Calculated properties

Si(100)-(2×1):Br (one Br on each dimer atom) with 6.8 Br per nm² replaced by F, 1.18 nm² surface cell
functional: r²SCAN+rVV10
remark: this method missed its lab check on level shifts
valence band maximum of the slab's upper half relative to vacuum: -6.71 eV
conduction band edge of the slab's upper half on the absolute (vacuum) scale: -5.48 eV

deposition of Pt(s) from Pt(CH3)2(CO)2(g) and 1/2 CH3OH(g), releasing 5/2 CO(g) and 2 CH4(g)
functional: rev-vdW-DF2
remark: this method missed its lab check, putting depositions too far uphill
ZPE-uncorrected reaction energy (electronic energies only): 0.01 eV
reaction Gibbs energy at 200 °C with all gaseous species at partial pressures of 1 bar: -1.95 eV
reaction Gibbs energy at 300 °C with all gaseous species at partial pressures of 1 bar: -2.32 eV
reaction Gibbs energy at 400 °C with all gaseous species at partial pressures of 1 bar: -2.67 eV

PH3 on C-type (bixbyite) In2O3(111) after fluorination to 10.1 F per square nanometre, not dissociated, surface concentration 0.56E14 cm-2
functional: RPBE-D3//r²SCAN+rVV10
remark: not checked against measurements; electrons probably enter the slab's conduction band, so it's sensitive to the cell and method; a lower structure may have been missed; one of several forms of this termination
adsorption energy (negative if bound): -0.61 eV

the gas-phase protolysis SiH2Cl2 + HBr → SiHBrCl2 + H2
functional: transition-state theory with Eckart tunneling on ωB97M-V//ωB97X-D3(BJ)
remark: this method missed its lab check on rates
common logarithm of the high-pressure limiting rate coefficient in cm³ molecule⁻¹ s⁻¹ at 100 °C: -34.4
common logarithm of the high-pressure limiting rate coefficient in cm³ molecule⁻¹ s⁻¹ at 200 °C: -29.8
common logarithm of the high-pressure limiting rate coefficient in cm³ molecule⁻¹ s⁻¹ at 300 °C: -26.8
common logarithm of the high-pressure limiting rate coefficient in cm³ molecule⁻¹ s⁻¹ at 400 °C: -24.7

β-Si3N4(0001) terminated with 6.0 NH2 and 6.0 NH groups per nm², reaction N-AlEt2* + N2H4 → N-AlEt(NHNH2)* + C2H6 (co-reactant's ligand exchange; following N-H* + AlEt3 → N-AlEt2* + C2H6; the grafted Al is bonded to one N and two NH2 of the surface), 1.50 nm² supercell
functional: rev-vdW-DF2//r²SCAN+rVV10
remark: not checked against measurements
pre-reaction adsorption energy (negative = energetically favorable): -0.49 eV
ΔE_rxn (separated reactants → separated products): -0.91 eV
energy of the separated products relative to the separated reactants for the best site identified: -1.47 eV
energy of the adsorbed products relative to the separated reactants, prior to desorption: -1.14 eV
desorption energy of the gaseous byproduct: 0.23 eV

a (100) superlattice of anatase TiO2 and SiO2, 2 and 1 cation planes in turn, stress-free, space group P1
functional: r²SCAN+rVV10
remark: not checked against measurements
avg. bond distance for Ti: 1.930 Å
smallest nearest-neighbor distance around Ti: 1.760 Å
effective coordination number (ECN) of titanium: 5.6
largest titanium shift from the ideal position: 0.28 Å
avg. bond distance for Si: 1.676 Å
smallest nearest-neighbor distance around Si: 1.556 Å

the gas-phase ligand exchange In(CH3)3 + TiCl4 → In(CH3)2Cl + Ti(CH3)Cl3
functional: transition-state theory with Eckart tunneling on r²SCAN-D4//ωB97X-D3(BJ)
remark: not checked against measurements; part of the path wasn't followed, so the barrier may be higher; overstated, as the saddle lies below the reactants
common logarithm of the high-pressure limiting rate coefficient in cm³ molecule⁻¹ s⁻¹ at 100 °C: -15.9
common logarithm of the high-pressure limiting rate coefficient in cm³ molecule⁻¹ s⁻¹ at 200 °C: -15.8
common logarithm of the high-pressure limiting rate coefficient in cm³ molecule⁻¹ s⁻¹ at 300 °C: -15.7
common logarithm of the high-pressure limiting rate coefficient in cm³ molecule⁻¹ s⁻¹ at 400 °C: -15.6

amorphous phase of HfSiO4, reaction Si-O + HBr → Si-Br + H-O of one molecule with one Si-O bond, at one 1.61 Å bond of the attacked SiO4 unit, selected for low transition-state energy, the leaving O bridging 1 Si and 1 Hf at an angle of 109°
functional: r²SCAN+rVV10
remark: barely checked against measurements; a learned potential made the glass; other bonds change too; probably about 0.2 eV too low, to judge by coupled cluster on molecules; the search is unsure in glasses with a metal; the molecule is no longer intact at the start; the attacked bond doesn't fully break; a higher saddle may lie on the way
barrier to reaction from the molecule's energetically most favourable state beside the bond: 0.55 eV

RhCl(CO)2* → Rh(CO)2* + Cl* on Rh(211) precovered with 7.5 CH3/nm², surface cell area 1.07 nm²
functional: optB88-vdW//rev-vdW-DF2
remark: the same calculation in rev-vdW-DF2 missed its lab check on clean surfaces' barriers; the barrier may be too high, as the path starts above the reactants' lowest state; the saddle has no imaginary mode on a rigid slab
transition-state energy relative to the gas-phase reactant: -1.53 eV

NiCl2 on Al/Ni-terminated NiAl(110) with 7.5 preadsorbed Cl atoms/nm², surface cell area 0.94 nm²
functional: rev-vdW-DF2
remark: an adsorbed state may be short-lived
shortest adsorbate-to-substrate Ni–Al bond distance: 2.35 Å
d_min(Ni_ads-Ni_surf): 2.40 Å
shortest adsorbate-to-substrate Cl–Ni bond distance: 2.35 Å
shortest adsorbate-to-substrate Cl–Al bond distance: 2.32 Å
longest Ni–Cl bond in the adsorbed species: 2.11 Å

diniobium nitride (space group P-31m), Cd impurity, element-rich limits at μ_i = μ_i(pure element) or where a vacancy formation energy reaches zero, other compounds neglected
functional: optB86b-vdW on r²SCAN geometries
remark: the same calculation in r2SCAN missed its lab check
activation energy for Nb-vacancy-mediated diffusion at equilibrium under Nb-rich conditions, referenced to the most stable site: 6.07 eV
equilibrium E_a for Nb-vacancy-assisted diffusion from the ground-state site, N-rich: 4.49 eV

O vacancy with added NH near the interface of Al2SiO5 on GaN(0001), interface 1, GaN (0001) (Ga face)/amorphous Al2SiO5, d = 0.8 Å into the Al2SiO5
functional: hybrid DFT (HSE06)
remark: one site in one model
total spin magnetisation in charge state +2: 0.00 Bohr magnetons

CaTiO3 in the perovskite structure with 2 Na and 2 Nb substituting for Ca and Ti, respectively, per 8 f.u., single SQS, zero stress, space group P1
functional: HSE06 on r²SCAN+rVV10 geometries
remark: not checked against measurements
calculated band gap E_g: 3.94 eV

gas-phase dissociative ionization e⁻ + SnMe2(OMe)2 → SnMe(OMe)2⁺ + CH3 + 2 e⁻
functional: CCSD(T)//ωB97X-D3(BJ)
remark: not checked against measurements
E_th (thermochemical, 0 K): 9.91 eV

SF6 on clean Pd(111), not dissociated, surface concentration 0.95E14 cm-2
functional: rev-vdW-DF2
remark: the same calculation in r2SCAN+rVV10 missed its lab check
adsorption energy (negative if bound): -0.21 eV

W on Zn's site with added H near the interface of amorphous HfO2 on amorphous InGaZn4O7, 2.7 Å into the amorphous InGaZn4O7 from interface 1
functional: HISS
remark: one site in one model; includes a wider rearrangement of the stack; an unsure charge correction; its depth differs with its charge; not checked against measurements
E_bind of H (isolated-atom reference, positive = stable against loss of the atom), same charge +4 with and without the atom: 2.57 eV
E_b(H) at E_F = E_V of a-InGaZn4O7 (vs. free H atom, E_b > 0 means bound): 5.32 eV
E_bind of H (isolated-atom reference, positive = stable against loss of the atom), E_F at mid-gap of amorphous InGaZn4O7: 3.62 eV

polar o-phase of Hf0.5Zr0.5O2 (Pca2₁), Hf16Zr16O64 SQS (one configuration), (101) film strained biaxially by -2%, collective polarization reversal with role reversal of polar and spacer layers
functional: HSE06 on r²SCAN+rVV10 geometries
remark: not checked against measurements; may be too low, as this method's own top may lie elsewhere
energy barrier for polarization reversal: 21.2 meV per formula unit

heavily doped CdTe (F-43m) with 3.12% substitution of Te by As ([As] = 4.5×10²⁰ cm⁻³), non-SOC calculation, ordered array of charge-neutral dopants, undoped r2SCAN+rVV10 cell parameters
functional: DFT (r2SCAN)
remark: not checked against measurements
Ω_cell × rms hole–dopant matrix element M_kk′ for k and k′ 0.48 Å⁻¹ apart at 0.18 eV from the band edge: 74 eV Å³

α-quartz germanium dioxide (space group P3121), Be(Ge) center
functional: hybrid DFT (HSE06)
shortest Be–O bond length, q = -1: 1.57 Å
Be displacement from the ideal lattice site, charge state -1: 0.18 Å
shortest Be–O bond length, q = -2: 1.62 Å
Be displacement from the ideal lattice site, charge state -2: 0.03 Å

InAlP2 (P-4m2) with C replacing 6.25% of the P atoms, i.e. 1.4×10²¹ C atoms per cm³, ordered alloy, periodically repeated neutral dopants, lattice constants fixed at the undoped r2SCAN values, no SOC
functional: DFT (r2SCAN)
remark: not checked against measurements
E_V − E_F: 0.285 eV
Fermi level position below the conduction band minimum: 2.193 eV

a-In–Ga–Zn–O with cation ratio In:Ga:Zn = 2:1:1, O atom (bonded to 2 In, 1 Ga and 1 Zn; 2.86 Å from the defect) at interstitial H (charge +1; as a hydroxyl; nearest metals Zn at 2.5 Å, In at 2.6 Å, Zn at 2.7 Å, Ga at 2.9 Å and Zn at 2.9 Å)
functional: DFT (r2SCAN)
remark: not checked against measurements; a learned potential made the glass; includes a lasting rearrangement of the glass; without the cell's charged background, about 0.2 eV higher per unit of positive charge; with the core hole its sign may differ
O 1s BE shift (initial state only) vs. mean O BE of the defect-free film: 0.31 eV
initial-state contribution to the O 1s binding energy shift, referenced to the same atom with no defect present: 0.39 eV

Pb monomer on bare TiN(100)
functional: transition-state theory on r²SCAN+rVV10
remark: this method missed its lab check on barriers; the program warned about an electronic state
hopping rate per path in the easiest direction at 25 °C: 59 s⁻¹
hopping rate per path in the easiest direction at 100 °C: 6800 s⁻¹
hopping rate per path in the easiest direction at 250 °C: 1.5e+06 s⁻¹
hopping rate per path in the easiest direction at 400 °C: 3e+07 s⁻¹

Ru(0001) (clean surface), N atom (bonded to C and Ta, and to Ru of the surface) of intact adsorbed Ta(NtBu)(NEt2)3, adsorbate coverage of 0.63 per nm²
functional: r²SCAN ΔSCF on r²SCAN+rVV10 geometries
remark: not checked against measurements
core-level N 1s binding-energy shift (relative to N bonded to C and Ta in gaseous Ta(NtBu)(NEt2)3, after adding the adsorbate-free surface's work function): 0.17 eV
initial-state part of the N 1s shift (relative to N bonded to C and Ta in gaseous Ta(NtBu)(NEt2)3, after adding the adsorbate-free surface's work function): 2.47 eV
final-state (screening) part of the N 1s shift (relative to N bonded to C and Ta in gaseous Ta(NtBu)(NEt2)3, after adding the adsorbate-free surface's work function): -2.30 eV

w-aluminum nitride, (Be(Al)–Hf(Al)) defect complex, charge -1, spin 1/2, about C1 symmetry, nucleus: Al with 4 N at 1.88 to 1.92 Å, 3.0 Å from the atom with the most spin
functional: hybrid DFT (HSE06)
remark: the isotropic part lacks core polarization
²⁷Al isotropic hyperfine coupling constant: 2.69 MHz
²⁷Al dipolar hyperfine coupling b (A_∥ = a_iso + 2b): 6.29 MHz